First-principles data

| Formula | Symmetry | Method | Remark | Formation energy referenced to the P31c phases of Ge3N4 and Si3N4 [meV atom⁻¹] |
|---|---|---|---|---|
| Si3Ge9N16 | P1 | PW91 | doubtful: it includes the strain energy of another functional's geometry | 1.200 |